Computed values

compound & space group & system & theory & remark & result \\
\hline
Zr$_{2}$NbMoC$_{3}$ & R3m & - & HSE06 & - & volume 12.9 Å³ per atom \\
RuAsSe & P2$_{1}$/c & - & PET-OMAD-S (machine-learned potential) & - & bulk modulus 143 GPa \\
MoV$_{4}$ & I4/m & - & r2SCAN & - & density of states within about 0.2 eV of the Fermi level 1.321 states/eV per atom \\
HfVTi$_{2}$N$_{4}$ & Cmmm & - & PET-OMAD-S (machine-learned potential) & - & shear modulus (Hill average) 155.6 GPa; Young's modulus (Hill average) 389.2 GPa; Poisson's ratio (Hill average) 0.251; longitudinal speed of sound in a polycrystal 7.539 km/s; transverse speed of sound in a polycrystal 4.347 km/s; elastic Debye temperature 675.9 K \\
KRbMg$_{2}$Ag$_{2}$Te$_{4}$ & C222 & - & r2SCAN & - & volume 31.7 Å³ per atom \\
SrYScTe$_{4}$ & P2/m & - & evGW0@r²SCAN & - & computed band gap 1.80 eV \\
La$_{2}$GaNiB$_{2}$N$_{2}$ & P$\bar{4}$m2 & - & PBEsol & - & resistivity at 300 K 22.3 μΩ cm \\
HfZrPtSe6 & P3m1 & +1% biaxial strain in the (0001) plane & r²SCAN+rVV10 & without LO-TO splitting & top optical phonon 261 cm⁻¹ \\